Computed values

Pt6BeHg2 (space group P-3m1) by r2SCAN meta-GGA → net magnetic moment μ 0.00 μB per atom
PtBrCl (space group P-1) by r2SCAN meta-GGA → high-frequency dielectric constant ε_∞ (r2SCAN) 5.16